Calculated properties

Within DFT (LDA), cesium hexachlorogermanate(111) surface [Fm-3m, No. 225] (t_film = 17.1 Å) is found to have an electron affinity of 4.69 eV. Within DFT-PBE, a neutral Ta vacancy (6-fold site) in Ta2NbN3 [P-6] (36-atom cell, from the pure elements) (remark: doubtful: it includes the strain energy of another functional's geometry) is found to have a formation energy of 3.80 eV. Within DFT-PBEsol, Li3Mg3Ag2 [Amm2] is found to have a density of states within about 0.4 eV of the Fermi level of 0.348 states/eV per atom. In3AlGaN2As3(010) surface [Cm, No. 8] (t_film = 7.8 Å) was studied in DFT (LDA), where its ionization energy equals 5.15 eV. N substituting for O (site 4 of 6) in InAl3O6 [Cm] (8.33% N) was studied in WC, where its net spin moment of the cell equals 1 μB and its largest spin moment on one atom equals 0.499 μB. In2AlNSb2(11-20) surface [P3m1, No. 156] (t_film = 4.1 Å) was studied in PET-OMat-S (machine-learned potential), where its surface energy equals 0.12 J/m2. Within DFT-PBEsol, Hf substituting for Ta in ScTaO4 [Pc] (1 in 4) is found to have a lattice constant a of 5.077 Å, a lattice constant b of 5.062 Å, a lattice constant c of 5.176 Å, a mean distance from the doped site to its 7 nearest neighbours of 2.126 Å and a change in volume per atom of 1.611 %. calcium hydride(110) surface [Fm-3m, No. 225] (t_film = 22.8 Å) was studied in DFT-PBEsol (remark: doubtful: the gap is so narrow that the bands may be crossed or inverted), where its calculated smallest direct gap equals 0.091 eV. CaY2Te4 [P2/m, No. 10] was studied in DFT-PBEsol, where its volume equals 33.3 Å³/atom. ZrTiSi4(010) surface [Amm2, No. 38] (t_film = 7.2 Å) was studied in RPBE, where its work function equals 4.23 eV. Na substituting for Sc in MgScGe2 [Amm2] (14.3% Na) was studied in DFT-PBEsol, where its density of states within about 0.4 eV of the Fermi level equals 0.443 states/eV per atom. The (11-20) surface of NaNbO3 [R3c] (5.5 Å film) was studied in DFT-PBE (remark: doubtful: it includes the strain energy of another functional's geometry), where its surface energy equals 0.74 J/m2. Within DFT-PBEsol, Na2ClF [P4/mmm, No. 123] is found to have a volume of 18.1 Å³/atom. Within DFT-PBE, MgPb(100) surface [Pmma, No. 51] (t_film = 10.7 Å) (remark: doubtful: the k-mesh, or the interpolation on it, may be too coarse) is found to have a density of states within about 0.2 eV of the Fermi level of 0.414 states/eV per atom. TiMo(010) surface [Cmmm, No. 65] (t_film = 16.4 Å) was studied in EAM (force field), where its surface energy equals 1.76 J/m2. O_N in molybdenum mononitride [P63/mmc, No. 194] (doped with 6.25% oxygen) was studied in DFT-r2SCAN, where its density of states within about 0.4 eV of the Fermi level equals 0.423 states/eV per atom.